Task: estimate the HSE06 on r²SCAN+rVV10 geometries result for polar Pca2₁ ZrO2 containing La on 6.25% of cation sites together with compensating O-site vacancies on 1.56% of O sites ((001) film at -1% biaxial strain, one quasi-random Zr30La2O63 cell, lowest unconstrained path found for polarization reversal in 32 formula units).
Answer: theoretical bandgap energy (at the transition state) 5.05 eV

Q: What does RPBE ΔSCF on r²SCAN+rVV10 geometries give for a C atom (bonded to 2 H, N and C; one of 2 alike) of intact adsorbed HNEt2 on clean (111) surface of iridium (coverage 0.98 per nm²) (remark: its lab check passed, but had no case like this)?
A: The C 1s BE (vs. EF, one-point calibration to experiment) is 285.38 eV.

Q: What does LDA on r²SCAN+rVV10 geometries give for a substrate-free (010) film of beta-Ga2O3 (C2/m) made up of 10 cationic layers (indexed on a 12.2 × 3.0 × 5.8 Å cell, with 3 × (O added as a peroxide) on each face per 69 Å² cell) (remark: not checked against measurements)?
A: The specific surface energy (mean of both faces, relative to the crystal and free O2 at 0 K) is 1.70 J m-2, the energy relative to bulk β (C2/m) and free O2 at 0 K is 365.8 meV per cation, the peroxide formation energy per added O, referenced to the clean slab and O2 (negative = exothermic) is 0.111 eV and the magnitude of the vacuum-level offset between the two faces is 0.00 eV.

Task: estimate the r²SCAN+rVV10 result for Hf(NMe2)4 adsorbed on hydroxylated monoclinic ZrO2(-111), with 2.3 terminal OH, 2.3 bridging OH and 2.3 H2O per nm² (coverage 0.75 per nm², intact) (remark: partly dissociated, with a bond stretched by over 18%; at best metastable, as a reacted form is lower in r2SCAN+rVV10; a bond of the surface opens).
Answer: shortest bond length between an N atom of the adsorbate and an Zr atom of the surface 2.37 Å, shortest bond length between an Hf atom of the adsorbate and an O atom of the surface 2.16 Å, largest change in d(Hf–N) from the free to the adsorbed molecule 0.505 Å, largest change in d(C–N) from the free to the adsorbed molecule 0.034 Å and largest change in d(C–H) from the free to the adsorbed molecule -0.016 Å

Task: estimate the r2SCAN result for NbN (No. 225) (in uniaxial strain normal to (100), lateral lattice held) (remark: in r2SCAN the structure is unstable, or nearly so, even before it's strained).
Answer: ΔV/V0 at 1.2% tensile strain 1.2 %, ΔV/V0 at 3% tensile strain 3.0 %, ΔV/V0 at 6% tensile strain 6.0 %, ΔV/V0 at 9% tensile strain 9.0 %, ΔV/V0 at 12% tensile strain 12.0 % and ΔV/V0 at 15% tensile strain 15.0 %

Q: What does r²SCAN+rVV10//rev-vdW-DF2 give for SiH2I2(a) → SiH2I(a) + I(a) on Si-terminated t-WSi2(112) predosed to a coverage of 6.4 Br atoms/nm² (1.24 nm² cell) (remark: the same calculation in rev-vdW-DF2 missed its lab check on clean surfaces' barriers; the layer has a lower arrangement that the search missed; the surface itself rearranges; the layer rearranges into a higher form than its reference, and a lower one may exist; it binds differently on the clean surface)?
A: The change in apparent activation energy relative to the clean surface, both measured from the gas phase is 1.96 eV.

Task: estimate the r²SCAN+rVV10//rev-vdW-DF2 result for cleavage of hydrogen from surface-bound AlH(CH2CHCH2), with Al(CH2CHCH2) and H both staying adsorbed, on NiAl(100) terminated by aluminum (remark: the same calculation in rev-vdW-DF2 missed its lab check).
Answer: intrinsic activation energy of the surface step, from the adsorbed reactant 0.47 eV

Q: What does r2SCAN give for an O atom (bonded to 2 Ga and 1 Zn; 3.57 Å from the defect) at interstitial H (charge +1; as a hydroxyl; nearest metals Zn at 2.3 Å, Zn at 2.4 Å, Ga at 2.4 Å, Ga at 2.5 Å and In at 3.0 Å) in amorphous multicomponent oxide with In, Ga and Zn cations in a mole ratio of 2:3:1 (remark: not checked against measurements; a learned potential made the glass; without the cell's charged background, about 0.2 eV higher per unit of positive charge; with the core hole its sign may differ)?
A: The O 1s binding energy shift without final-state effects, relative to the O average in the defect-free film is -0.54 eV and the ΔEB(O 1s, initial state) with respect to the same site in the defect-free cell is 0.02 eV.

Task: estimate the optB86b-vdW on r²SCAN geometries result for diffusion of interstitial Ga in TaN (No. 189) (remark: not checked against measurements).
Answer: energy barrier for migration parallel to [001] 2.99 eV, upper bound on the migration barrier for three-dimensional diffusion 3.16 eV, E_int − E_min, with E_int for the true interstitial and E_min for the lowest-energy form, on a host site 1.75 eV and interstitial migration energy Em along a path that never takes a substitutional site 1.24 eV

Q: What does HSE06 give for an O vacancy with added N near the interface of SiO2 on Si(001) (model 3) (0.4 Å into the amorphous SiO2 from interface 1) (remark: one site in one model; the defect moves or rebonds away from this site; its rebonding leaves an atom further out short of a bond; this method missed its lab check)?
A: The a_iso (29Si, atom with the most spin, q = 0) is -263.8 MHz.

Q: What does HSE06 on r²SCAN+rVV10 geometries give for Zn-Ge co-doped h-BN-like AlN (12.5% Zn, 12.5% Ge of cation sites), constrained to be planar (stress-free, one quasi-random Al36Zn6Ge6N48 cell) (remark: this method missed its lab check)?
A: The theoretical bandgap energy (counting any defect levels) is 2.65 eV.

Q: What does G0W0@ωB97X-D3(BJ)//ωB97X-D3(BJ) give for gaseous SiOI2 (name: diiodooxosilicon)?
A: The binding energy of occupied level 1, counted from the highest, with levels of like energy grouped is 10.3 eV, the binding energy of occupied level 2, counted from the highest, with levels of like energy grouped is 10.8 eV, the binding energy of occupied level 3, counted from the highest, with levels of like energy grouped is 10.9 eV, the binding energy of occupied level 4, counted from the highest, with levels of like energy grouped is 10.9 eV, the binding energy of occupied level 5, counted from the highest, with levels of like energy grouped is 11.3 eV and the binding energy of occupied level 6, counted from the highest, with levels of like energy grouped is 12.3 eV.

Task: estimate the r²SCAN+rVV10 on rescaled r²SCAN geometries result for the bound Cl–vacancy pair, with the vacancy on the O site, in RuO2 (No. 136) (Cl next to 3 Ru and 5 O, including the vacancy's formation, Cl taken from HCl with release of H2, removed O referred to the pure element) (remark: not checked against measurements; run without spin, though r2SCAN would give the crystal moments).
Answer: E_sol (no ZPE) 3.67 eV and solution energy including r2SCAN zero-point energy 3.69 eV

Q: What does DD-r²SCAN + one-dimensional multiphonon theory with HSE06 coupling give for Pd on Ti's site in tetragonal SrTiO3 (I4/mcm) (net spin 0 μB at charge 0 and 1 μB at charge -1) (remark: depends on the cell's size; may include a distortion of the host itself; from an extrapolated curve; such values missed their lab check badly, and real capture can be far faster)?
A: The direct NMP electron capture cross section, 300 K, charge state 0 is 2e-16 cm².

Q: What does r2SCAN give for an added helium atom in amorphous WSi2 (in one cell, at the highest saddle of the easiest endless path, with nearby atoms Si 1.68, Si 2.10, W 2.92 Å away) (remark: a learned potential made the glass)?
A: The q_Bader(He) is -0.15 e, the approximate V̄_He per atom is 13.1 Å^3 and the largest shift in a host atom's position (one silicon atom) is 0.60 Å.

Task: estimate the RPBE//rev-vdW-DF2 result for the reaction Mo(C6H6)* → Mo* + C6H6* on Mo/Si-terminated tetragonal MoSi2(110) (remark: this method puts whole depositions too far uphill).
Answer: ΔE_rxn (species adsorbed separately) 1.77 eV

Task: estimate the transition-state theory on RPBE//r²SCAN+rVV10 result for the reaction N2H4 → NHNH2* + H* (dissociative adsorption) on clean InP(110) (1.47 nm² cell) (remark: r2SCAN+rVV10 missed its lab check on barriers).
Answer: log10 r (r in s⁻¹ per free site), from the gas phase at 1 Torr and 300 °C -6.6, log10 r (r in s⁻¹ per free site), from the gas phase at 1 Torr and 400 °C -5.5, log10(k/s⁻¹) from the adsorbed state at 100 °C -8.2, log10(k/s⁻¹) from the adsorbed state at 200 °C -4.0, log10(k/s⁻¹) from the adsorbed state at 300 °C -1.2 and log10(k/s⁻¹) from the adsorbed state at 400 °C 0.7

Task: estimate the r²SCAN+rVV10 result for polar Pca2₁ Hf0.5Zr0.5O2 containing Ho on 6.25% of cation sites together with compensating O-site vacancies on 1.56% of O sites (stress-free, one quasi-random Hf15Zr15Ho2O63 cell, uniform polarization reversal with oxygen crossing the cation planes, through Pbcm).
Answer: mean displacement of the anion sublattice relative to the cation sublattice 0.705 Å and effective charge per anion over the polarisation reversal path -2.02 e

Q: What does HSE06 on r²SCAN geometries give for Ta substituting for Si at the Si core of a 90° Shockley partial in SiC (No. 216) (Burgers vector 1/6⟨112⟩, line along ⟨110⟩, glide plane (111), core structure: glide set, with the double-period reconstruction, one defect per 12.3 Å of line) (remark: the same calculation in r2SCAN missed its lab check in Si)?
A: The defect–dislocation binding energy for q = +1, positive for attraction is 0.88 eV.

Task: estimate the r2SCAN result for a Ga atom (bonded to 4 O; 3.49 Å from the defect) at an O vacancy holding one H (charge +1; as H on metal; the missing O was bonded to 3 Ga; nearest metals Ga at 1.8 Å, Ga at 1.9 Å, Ga at 2.8 Å, Ga at 3.5 Å and Ga at 3.7 Å) in amorphous Ga-Zn oxide (Ga:Zn = 2:1) (remark: such values missed their lab check; a learned potential made the glass; includes a lasting rearrangement of the glass).
Answer: C_Q (e²qQ/h) of ⁷¹Ga -23.3 MHz and quadrupolar asymmetry parameter ηQ 0.62

Q: What does r²SCAN+rVV10 give for one cadmium atom on an unsupported, defect-free monolayer of GaSe (at the transition state for passing through)?
A: The out-of-plane distance from the center plane of the sheet is 3.70 Å, the q_Bader(Cd) is 0.67 e, the atomic moment of cadmium by Hirshfeld analysis is 0.00 μB, the total spin moment of the cell is 0.0 μB, the minimum Cd–Se separation is 2.47 Å and the deformation energy of the sheet is 3.72 eV.

Task: estimate the r2SCAN result for N-site Sb in AlN (net spin 2 μB at charge +2 and 1 μB at charge +1) (remark: the spin is unsure; such barriers missed their lab check, and real ones can be far lower).
Answer: Marcus barrier height for hole trapping at the defect with charge +1 0.04 eV

Task: estimate the rev-vdW-DF2 result for Ta(NtBu)(NEt2)3 adsorbed on bare TiN(111), ending in Ti (coverage 0.68 per nm², intact) (remark: may include a change of the slab's magnetic state; at best metastable, as a reacted form is lower in r2SCAN+rVV10).
Answer: shortest bond length between an Ta atom of the adsorbate and an Ti atom of the surface 2.88 Å

Q: What does RPBE at r²SCAN's lattice give for N on O's site next to interstitial Cu in α-Al2O3 (R-3c) (charge +1, C1 symmetry)?
A: The average N–Al bond length (2 bonds of the defect N, 80-site supercell, single k-point) is 1.903 Å.